First-principles data

Crystal & System & Theory & Remark & m*$_{opt}$ (electrons) [mₑ] & ω$_{p}$ (unscreened) [eV] \\
\hline
InGaZnO4 (R3m) with Sn on 6.25% of the Zn sites (7.7×10²⁰ cm⁻³) & crystal with Ga and Zn in separate layers, periodic array of neutral dopants, at the undoped r2SCAN lattice, no spin-orbit coupling & r2SCAN & the same calculation in HSE06 missed its lab check & 0.507 & 2.04 \\
1.4×10²¹ cm⁻³ Si-doped InAlP$_{2}$ (P-4m2 host, In-site dopant fraction 12.5%) & ordered alloy phase, periodic dopants in the neutral charge state, undoped r2SCAN lattice vectors, spin-orbit effects omitted & TASK on r2SCAN geometries & the same calculation in HSE06 missed its lab check; the band is ill-defined at some k-points; the sampled k-points may miss some valleys & 0.458 & 2.02 \\
MgZnO$_{2}$ (space group 26, Pmc2₁) with an Hf concentration of 6.6×10²⁰ cm⁻³ on Mg sites (3.12% of them) & ordered alloy phase, periodic dopants in the neutral charge state, undoped r2SCAN lattice vectors, spin-orbit effects omitted & LAK on r2SCAN geometries & the same calculation in HSE06 missed its lab check & 0.504 & 1.90 \\
wurtzite CdSe (P6₃mc) with an Al-for-Cd substitution of 6.25%, 1.1×10²¹ per cm³ & periodic impurity array (q = 0), undoped r2SCAN+rVV10 latt. params., w/o SOC & r2SCAN & the same calculation in HSE06 missed its lab check & 0.470 & 1.80 \\